Simulation summary

crystal, case, theory, remark, result
CH3CH2CHC* dissociation to CH2CH2CHC* + H* at the (0001) surface of ruthenium, -, RPBE//rev-vdW-DF2, not checked against measurements, ΔEr (each adsorbed species calculated separately) 0.21 eV
reaction W((CH3)3CN)2(N(CH3)2)2* → W((CH3)3CN)(N(CH3)2)2* + (CH3)3CN* on Si-terminated tetragonal WSi2(112), -, RPBE//rev-vdW-DF2, this method puts whole depositions too far uphill, ΔEr (each adsorbed species calculated separately) -1.07 eV
BH2OH(a) → BH2(a) + OH(a) on the molybdenum (111) surface, -, optB88-vdW//rev-vdW-DF2, not checked against measurements, ΔEr (each adsorbed species calculated separately) -0.45 eV
the reaction Al(CH3CH(CH2)CH3)3F* + IrF5* → Al(CH3CH(CH2)CH3)2F* + Ir(CH3CH(CH2)CH3)F5* on Al/Ir-terminated IrAl(110), -, RPBE//rev-vdW-DF2, this method puts whole depositions too far uphill; a bond is so stretched that an adsorbate may be little more than its pieces, ΔEr (each adsorbed species calculated separately) -0.62 eV
α-cristobalite SiO2(101) with 4.9 single silanols per nm², "reaction O-SiH(NMe2)2* + O → O-Si(NMe2)2* + OH (hydrogen abstraction by a radical; following O-H* + SiH(NMe2)3 → O-SiH(NMe2)2* + HNMe2; the grafted Si is bonded to one O of the surface), 1.63 nm² cell", ωB97M-V//r²SCAN+rVV10, not checked against measurements; other bonds change too, "reaction energy after desorption of the gaseous product, relative to the separated reactants -0.69 eV"
Ir(CH2CHCH2)* dissociation to Ir(CH2CHCH)* + H* at the (211) surface of iridium, -, optB88-vdW//rev-vdW-DF2, this method puts whole depositions too far uphill, ΔEr (each adsorbed species calculated separately) -0.26 eV
amorphous HfO2 surface with an OH density of 6.7 nm⁻², "reaction [C6H6N]* + MoO2Cl2 → Cl* + [C6H6N]MoO2Cl at a full inhibitor layer of aniline (bound by aniline + OH* → C6H6N* + H2O; 4.2 per nm²), 1.19 nm² cell", HSE06-D3(BJ)//r²SCAN+rVV10, not checked against measurements; in the adsorbed product the ligand only bridges to the surface; one patch of a glass that a learned potential made, reaction energy from the separated reactants to the adsorbed products 0.01 eV
a-Si3N4 with 4.3 NH2/nm² and 4.3 NH/nm², "reaction NH2* + AcOH → OAc* + NH3 (AcOH = acetic acid), 1.16 nm² cell", rev-vdW-DF2//r²SCAN+rVV10, not checked against measurements; its edge-sharing tetrahedra may be unusually reactive; one patch of a glass that a learned potential made; the slab has a lower form, reaction energy from the separated reactants to the adsorbed products -0.86 eV; overall energy change of reaction from isolated reactants to isolated products -0.58 eV; E_des of the gaseous product 0.28 eV
amorphous Al2O3 surface with an OH density of 7.2 nm⁻², "reaction O-H* + WF6 → O-WF5* + HF, 1.11 nm² cell", HSE06-D3(BJ)//r²SCAN+rVV10, not checked against measurements; one patch of a glass that a learned potential made; other bonds change too; the slab has a lower form, reaction energy from the separated reactants to the adsorbed products -1.16 eV; overall energy change of reaction from isolated reactants to isolated products -0.47 eV; E_des of the gaseous product 0.69 eV
the reaction BHOC(CH3)(CHC(CH3)(O))* → acac* + BH* on Rh(211), acac: acetylacetonate, r²SCAN+rVV10//rev-vdW-DF2, not checked against measurements; a bond is so stretched that an adsorbate may be little more than its pieces; the slab's lower magnetic state isn't used, ΔEr (each adsorbed species calculated separately) -0.25 eV
clean Cu(111) surface, "reaction [C4H9O3P]H* + Ru(EtCp)2 → [C4H9O3P]Ru(EtCp)* + EtCpH (Ru(EtCp)2 = bis(ethylcyclopentadienyl)ruthenium) at a full inhibitor layer of butylphosphonic acid (bound by BuPO3H2 → PC4H10O3* + ½ H2; 5.4 per nm²), less one molecule per cell,, 1.48 nm² cell", rev-vdW-DF2//r²SCAN+rVV10, not checked against measurements; the reference layer relaxed to a lower form, reaction energy from the separated reactants to the adsorbed products 1.99 eV; overall energy change of reaction from isolated reactants to isolated products 2.85 eV